formula & space group & case & functional & calculated band gap [eV] & lab value \\
\hline
CrCu$_{7}$ & Fm$\bar{3}$m, cubic & - & r2SCAN+rVV10 & 0.00 & - \\
CrGaF$_{6}$ & R$\bar{3}$, rhombohedral & - & hybrid DFT (HSE06) & 5.11 & - \\
ullmannite-type IrBiSe & - & uniaxial [111] strain of -1.6% & DD-r2SCANH & 0.94 & - \\
Ba$_{3}$Cu$_{6}$SiGe$_{2}$ & C2/m, monoclinic & +1.5% (001) biaxial strain & DFT-PBEsol & 0.00 & - \\
akimotoite (MgSiO3) & R-3 & - & GLLB-SC & 10.02 & MgSiO3 (enstatite, Pbca): band gap 8.8 eV (300 K, normal-incidence specular reflectance) \\
CdZn$_{4}$Se$_{4}$Te & R3m, rhombohedral & +1% (0001) biaxial strain & DFT (r2SCAN) & 0.28 & - \\
AlPd$_{3}$ & Pm$\bar{3}$m, cubic & at the lattice parameters of CrPd$_{3}$ & DFT-PBEsol & 0.00 & - \\
MAX-phase niobium gallium carbide & - & - & HISS+SOC & 0.00 & - \\
Ta$_{3}$Ru & Pm$\bar{3}$n, cubic & - & HSE03 & 0.00 & - \\
CdI$_{3}$ & C2, monoclinic & +2.4% (100) biaxial strain, out-of-plane dimension fixed & hybrid DFT (HSE06) & 2.81 & - \\
Y$_{3}$PdIn$_{5}$ & P$\bar{6}$2m, hexagonal & uniaxial [1$\bar{1}$00] strain of -0.75% & hybrid DFT (HSE06) & 0.00 & - \\
Ga$_{2}$F$_{3}$ & C2/m, monoclinic & - & DSH & 3.64 & - \\
La$_{6}$Co$_{2}$Pt & P$\bar{3}$1m, trigonal & at the lattice parameters of La$_{6}$Co$_{2}$Ni & DFT (r2SCAN) & 0.00 & - \\
CrSi & P213 & +3% biaxial strain in the (110) plane & vdW-DF2 & 0.00 & unstrained CrSi (P213): band gap 0 eV (metallic, no gap) \\
MgCdHg$_{2}$Se$_{4}$ & P3m1, trigonal & P3m1-type order, 20% pairs of dissimilar atoms & DFT (r2SCAN) & 0.28 & - \\
Hg$_{3}$SSe$_{2}$ & P3m1, trigonal & uniaxial [0001] strain of -2% & hybrid DFT (HSE06) & 0.00 & - \\
α-bismuth(III) oxide & - & +4.5% (001) biaxial strain & DFT (LDA) & 2.25 & unstrained Bi2O3 (α, monoclinic, P21/c): band gap 2.8 eV \\
Zr$_{5}$Se$_{4}$ & I4/m, tetragonal & uniaxial [110] strain of +2% & DFT-PBEsol & 0.00 & - \\
Ni$_{3}$S & C2/m, monoclinic & at 15 GPa & DFT-PBEsol & 0.00 & - \\
zirconium germanate & I$\bar{4}$m2, tetragonal & - & DFT-PBEsol & 3.08 & - \\
MnNi$_{5}$ & P$\bar{6}$2m, hexagonal & -2.25% (0001) biaxial strain, out-of-plane dimension fixed & HSE12s & 0.00 & - \\
K2TaNbO6 & Cm & - & hybrid DFT (HSE06) & 3.53 & KTa0.5Nb0.5O3 (alloy): band gap 3.6 eV \\
CaBe2Ge2-type UCo$_{2}$P$_{2}$ & - & - & LDA+SOC & 0.00 & - \\
Ba$_{2}$Ag$_{4}$InGe$_{3}$ & P$\bar{4}$m2, tetragonal & - & HSE03 & 0.00 & - \\